## ZnIrRhNb [I-4m2, no. 119]
DFT (r2SCAN) results
ε2^inter(0.5 eV): 12
ε2^inter(0.75 eV): 15
ε2^inter(1 eV): 16
ε2^inter(1.25 eV): 18
ε2^inter(1.5 eV): 20
ε2^inter(2 eV): 27

## Ca3BN3 [P63/m, no. 176]
DFT (r2SCAN) results
me*: 0.43 m0

## KCmS4 [P4/nbm, no. 125]
DFT (r2SCAN) results
S–S nearest-neighbor distance: 2.10 angstrom
nearest-neighbour distance d(Cm–S): 2.91 angstrom
K–S nearest-neighbor distance: 3.32 angstrom

## Bi2Sb2Te3 [R-3m, no. 166]
r2SCAN+rVV10 results
⟨q_Bader⟩(Bi): 0.07 e
⟨q_Bader⟩(Sb): 0.56 e
⟨q_Bader⟩(Te): -0.42 e